Calculated properties

formula; case; functional; remark; result
elementary step NH3* → NH2* + H* over Mo(321) in the presence of 1.2 adsorbed PhEt molecules per nm²; 1.67 nm² cell, PhEt: ethylbenzene; RPBE//rev-vdW-DF2; -; "activation barrier relative to the adsorbed reactant 0.79 eV; activation energy of the reverse reaction from the separately adsorbed products 2.11 eV"
ring opening of adsorbed cyclo[C(O)CCHCHCHCCHCH] to CHCHCCHCHCHCCO* on Rh(100); -; optB88-vdW//rev-vdW-DF2; the same calculation in rev-vdW-DF2 missed its lab check; activation barrier relative to the adsorbed reactant 0.86 eV
reaction Co(acac)2* → Co(acac)* + acac* on Co/Si-terminated CoSi(100) precovered with 1.9 acac per nm²; 1.56 nm² cell, acac: acetylacetonate; optB88-vdW//rev-vdW-DF2; "the same calculation in rev-vdW-DF2 missed its lab check on clean surfaces' barriers; a lower path may have been missed; only an estimate, as no saddle converged"; "activation barrier relative to the adsorbed reactant 2.45 eV; E_TS relative to the gas-phase reactant 1.14 eV"
the reaction HCOOH* → HCO* + OH* on Ir(211) precovered with 1.6 acac per nm²; 1.82 nm² cell, acac: acetylacetonate; rev-vdW-DF2; "this method missed its lab check on clean surfaces' barriers; the layer rearranges into a lower form than its reference; the layer has a lower arrangement that the search missed; counts from the reactant's rearranged layer; the top may be too high, as its layer is in a higher form than the reactant's; the search may have missed a lower arrangement of the layer"; activation barrier relative to the adsorbed reactant 0.66 eV
reaction Cu(P(CH3)3)(Cp)* → Cu(P(CH3)3)* + (Cp)* on Al-terminated θ-CuAl2(001) precovered with 16.4 H per nm²; A = 1.83 nm²; optB88-vdW//rev-vdW-DF2; "the same calculation in rev-vdW-DF2 missed its lab check on clean surfaces' barriers; the surface itself rearranges; the layer rearranges into a higher form than its reference, and a lower one may exist; the saddle has no imaginary mode on a rigid slab; may include a further rebuilding of the surface"; activation barrier relative to the adsorbed reactant 0.18 eV
the reaction Ru(Me-amd)2(CO)2* → Ru(Me-amd)2(CO)* + CO* on Ru(10-15) precovered with 5.9 O per nm²; 1.69 nm² cell, Me-amd: N,N'-dimethylacetamidinate; r2SCAN+rVV10//rev-vdW-DF2; "the same calculation in rev-vdW-DF2 missed its lab check on clean surfaces' barriers; the layer rearranges into a higher form than its reference, and a lower one may exist; the search may have missed a lower arrangement of the layer; only an estimate, as no saddle converged"; "activation barrier relative to the adsorbed reactant 0.88 eV; E_TS relative to the gas-phase reactant -3.81 eV"
surface reaction Al(N(CH3)2)2(Me-amd)(ads) → Al(N(CH3)2)(Me-amd)(ads) + N(CH3)2(ads) on Al/Ru-terminated RuAl(110); Me-amd: N,N'-dimethylacetamidinate; r2SCAN+rVV10//rev-vdW-DF2; "the same calculation in rev-vdW-DF2 missed its lab check; the slab's lower magnetic state isn't used"; "activation barrier relative to the adsorbed reactant 0.42 eV; E_TS relative to the gas-phase reactant -2.62 eV"
reaction Si2Cl6* → 2 SiCl3* on Si-terminated CoSi2(111) precovered with 2.7 (EtCp) per nm²; A = 1.49 nm²; rev-vdW-DF2; "this method missed its lab check on clean surfaces' barriers; only an estimate, as no saddle converged"; "activation barrier relative to the adsorbed reactant 2.67 eV; E_TS relative to the gas-phase reactant 2.24 eV"
SiH4(ads) → SiH3(ads) + H(ads) on NiSi2(111) (Si termination, Ni precoverage 13.0 nm⁻²); A = 1.15 nm²; optB88-vdW//rev-vdW-DF2; the same calculation in rev-vdW-DF2 missed its lab check on clean surfaces' barriers; "activation barrier relative to the adsorbed reactant 0.09 eV; activation energy of the reverse reaction from the separately adsorbed products 0.38 eV; E_TS relative to the gas-phase reactant -1.24 eV"
elementary step HfF2* → HfF* + F* on the Si-terminated (210) surface of HfSi (cell with b < c < a); -; r2SCAN+rVV10//rev-vdW-DF2; "the same calculation in rev-vdW-DF2 missed its lab check; the barrier may be too low, as DFT didn't follow the whole path"; activation barrier relative to the adsorbed reactant 1.83 eV
cyclo[CH2CH2CH2CHCH](a) → cyclo[CH2CH2CHCHCH](a) + H(a) step on a NiAl(100) slab with Al termination; -; optB88-vdW//rev-vdW-DF2; the same calculation in rev-vdW-DF2 missed its lab check; "activation barrier relative to the adsorbed reactant 0.88 eV; E_TS relative to the gas-phase reactant -1.00 eV"
SiH2Cl2* ⟶ SiH2Cl* + Cl* on a 9.1 nm⁻² Cl-precovered, Si-terminated NbSi2(10-12) surface; A = 1.53 nm²; rev-vdW-DF2; "this method missed its lab check on clean surfaces' barriers; the surface itself rearranges; the layer rearranges into a lower form than its reference; an adsorbed state may be short-lived; it may split as it lands; the layer has a lower arrangement that the search missed; counts from the reactant's rearranged layer; the top may be too high, as its layer is in a higher form than the reactant's; the search may have missed a lower arrangement of the layer; may include a further rebuilding of the surface; only an estimate, as no saddle converged"; activation barrier relative to the adsorbed reactant 1.76 eV
the reaction TiCpCl3* → TiCl3* + (Cp)* on Al-terminated γ-TiAl(110) precovered with 7.3 Cl per nm²; 1.37 nm² cell; rev-vdW-DF2; "this method missed its lab check on clean surfaces' barriers; the surface itself rearranges; the layer rearranges into a lower form than its reference; the program warned about an electronic state; counts from the reactant's rearranged layer; the search may have missed a lower arrangement of the layer; may include a further rebuilding of the surface; the layer is metastable; a lower path may have been missed; only an estimate, as no saddle converged"; activation barrier relative to the adsorbed reactant 2.51 eV
the reaction TiCpCl2* → TiCl2* + (Cp)* on Si/Ti-terminated C54-TiSi2(131) (axes a < b < c); -; optB88-vdW//rev-vdW-DF2; "the same calculation in rev-vdW-DF2 missed its lab check; the barrier may be too low, as DFT didn't follow the whole path; a much lower path may exist; DFT didn't follow the whole path"; activation barrier relative to the adsorbed reactant 1.23 eV
reaction cyclo[CH2CHCHCHCHCH]* → C6H6* + H* on Mo/Si-terminated tetragonal MoSi2(110); -; r2SCAN+rVV10//rev-vdW-DF2; the same calculation in rev-vdW-DF2 missed its lab check; activation barrier relative to the adsorbed reactant 1.01 eV
elementary step AlH3Cl* → AlH2Cl* + H* on the Al/Cu-terminated η2-CuAl(001) surface, with cell axes ordered b < c < a; -; rev-vdW-DF2; this method missed its lab check; activation barrier relative to the adsorbed reactant 0.47 eV